Computed values

## Na2SrV4O12 (sodium strontium vanadium oxide) in #125, under uniaxial strain of -3% in the [110] direction
GGA-PBEsol results
strain averaged over the two transverse directions: 0.987 %

## RbCuTiN2 in P-4m2, +1.5% uniaxial strain along [001]
GGA-PBEsol results
remark: doubtful
strain averaged over the two transverse directions: -0.125 %

## Co2HfSi2 (cobalt hafnium silicide) in #139, under uniaxial strain of +2.4% in the [001] direction
GGA-PBEsol results
strain averaged over the two transverse directions: -0.652 %

## ordered Mg0.75Zn0.25O in #123, under uniaxial strain of -1.5% in the [001] direction
LDA results
strain averaged over the two transverse directions: 0.412 %

## InGa2AlO6 (indium gallium aluminum oxide) in #146, under uniaxial strain of +1.5% in the [1-100] direction
GGA-PBEsol results
strain averaged over the two transverse directions: -0.467 %

## Ag-Cu-Al compound Ag4CuAl5 in #187, under uniaxial strain of -0.75% in the [0001] direction
GGA-PBEsol results
strain averaged over the two transverse directions: 0.214 %

## AlCu in P4/mmm, -2.25% uniaxial strain along [110]
GGA-PBEsol results
strain averaged over the two transverse directions: 0.829 %

## SnGe3SSe3 in #6, under uniaxial strain of +3.6% in the [010] direction
rev-vdW-DF2 results
strain averaged over the two transverse directions: -1.410 %

## Nb4InC3 in P63/mmc, -0.8% uniaxial strain along [0001]
GGA-PBEsol results
strain averaged over the two transverse directions: 0.180 %

## CePbGa2O6 (cerium lead gallium oxide) in #155, under uniaxial strain of -1.5% in the [0001] direction
GGA-PBE results
strain averaged over the two transverse directions: 0.321 %

## CsNiCl3 in P63/mmc, -1.2% uniaxial strain along [0001]
r²SCAN results
strain averaged over the two transverse directions: 0.216 %

## Hf2N (hafnium nitride) in #136, under uniaxial strain of +3% in the [001] direction
GGA-PBE results
strain averaged over the two transverse directions: -0.649 %

## wurtzite BeO, under uniaxial strain of -3% in the [0001] direction
GGA-PBEsol results
strain averaged over the two transverse directions: 0.547 %

## HgZnSSe in #160, under uniaxial strain of -3.6% in the [0001] direction
GGA-PBEsol results
strain averaged over the two transverse directions: 1.306 %

## TiHfCN in #123, under uniaxial strain of -1.6% in the [001] direction
GGA-PBEsol results
strain averaged over the two transverse directions: 0.279 %

## MAX-phase Ti2CGe, under uniaxial strain of +3% in the [0001] direction
r²SCAN results
strain averaged over the two transverse directions: -0.746 %